Calculated properties

## CHCCCHCO* dissociation into CHCCCH* and CO* on Ir(100)
harmonic transition-state theory on optB88-vdW//rev-vdW-DF2 results
remark: the same calculation in rev-vdW-DF2 missed its lab check on barriers
log10 k_f(200 °C) in s⁻¹: 9.4
log10 k_f(300 °C) in s⁻¹: 10.1
log10 k_f(400 °C) in s⁻¹: 10.6
log10 k_b (s⁻¹ per site, unit coverages) at 300 °C: -1.6

## the reaction CH2CCHCCH* → CH2CCHCC* + H* on Al-terminated NiAl(100)
harmonic transition-state theory on rev-vdW-DF2 results
remark: this method missed its lab check on barriers
log10 k_f(200 °C) in s⁻¹: 0.6
log10 k_f(300 °C) in s⁻¹: 2.9
log10 k_f(400 °C) in s⁻¹: 4.5
log10 k_b (s⁻¹ per site, unit coverages) at 300 °C: 5.5
log₁₀ of the surface reaction probability per collision from the gas phase at 300 °C: 0.0

## reaction Ni(CO)4* → Ni(CO)3* + CO* on Ni-terminated δ-Ni2Si(100) (axes b < a < c) precovered with 3.8 CO per nm², slab area 1.05 × 10⁻¹⁴ cm² per cell
harmonic transition-state theory on r2SCAN+rVV10//rev-vdW-DF2 results
remark: the same calculation in rev-vdW-DF2 missed its lab check on clean surfaces' barriers; the layer rearranges into a higher form than its reference, and a lower one may exist; it may split as it lands; only an estimate, as no saddle converged; may be too fast, as any rise to the separated fragments isn't counted
log10 k_f(200 °C) in s⁻¹: 12.2
log10 k_f(300 °C) in s⁻¹: 12.2
log10 k_f(400 °C) in s⁻¹: 12.3

## reaction Ni(Cp)* + H* → Ni* + CpH* on Al-terminated Ni2Al3(10-11)
harmonic transition-state theory on RPBE//rev-vdW-DF2 results
remark: the saddle is only one stage's, and another may be higher; DFT didn't follow the whole path
200 °C forward rate constant per site at unit coverages, log10(k/s⁻¹): -16.2
300 °C forward rate constant per site at unit coverages, log10(k/s⁻¹): -11.6
400 °C forward rate constant per site at unit coverages, log10(k/s⁻¹): -8.3
log10 k_b (s⁻¹ per site, unit coverages) at 300 °C: -1.0

## reaction Ru(dmbd)(CO)3* → Ru(dmbd)(CO)2* + CO* on Ru(10-15) precovered with 5.9 O per nm², 1.69 nm² cell, dmbd: 2,3-dimethylbutadiene
harmonic transition-state theory on RPBE//rev-vdW-DF2 results
remark: the search may have missed a lower arrangement of the layer; may be too fast, as any rise to the separated fragments isn't counted
log10 k_f(200 °C) in s⁻¹: 11.8
log10 k_f(300 °C) in s⁻¹: 12.1
log10 k_f(400 °C) in s⁻¹: 12.2
log10 of the unblocked reaction probability per gas-surface encounter at 300 °C (no blocking by the layer): -7.4

## CHCC* → CCC* + H* on Co/Si-terminated CoSi2(110)
harmonic transition-state theory on optB88-vdW//rev-vdW-DF2 results
remark: the same calculation in rev-vdW-DF2 missed its lab check on barriers
log10 k_f(200 °C) in s⁻¹: -1.0
log10 k_f(300 °C) in s⁻¹: 1.6
log10 k_f(400 °C) in s⁻¹: 3.4
log10 k_b (s⁻¹ per site, unit coverages) at 300 °C: 8.3

## reaction Rh(CH3C(O)CHC(CH2)O)(cod)* → Rh(cod)* + CH3C(O)CHC(CH2)O* on Rh(100), cod: 1,5-cyclooctadiene
harmonic transition-state theory on optB88-vdW//rev-vdW-DF2 results
remark: the same calculation in rev-vdW-DF2 missed its lab check on barriers; a bond is so stretched that an adsorbate may be little more than its pieces; the saddle has no imaginary mode on a rigid slab; the barrier may be too low, as DFT didn't follow the whole path
log10 k_f(200 °C) in s⁻¹: 7.9
log10 k_f(300 °C) in s⁻¹: 8.8
log10 k_f(400 °C) in s⁻¹: 9.3

## the reaction Mo((CH3)3CN)2Cl2* → Mo(CH3C(CH2)(CH3)N)((CH3)3CN)Cl2* + H* on Mo(110) precovered with 11.4 Si per nm², 1.75 nm² cell
harmonic transition-state theory on RPBE//rev-vdW-DF2 results
remark: the surface itself rearranges; an adsorbed state may be short-lived; may be too fast, as any rise to the separated fragments isn't counted; the reactant is unbound in this method, so this means little
log10 k_f(200 °C) in s⁻¹: -5.1
log10 k_f(300 °C) in s⁻¹: -2.0
log10 k_f(400 °C) in s⁻¹: 0.1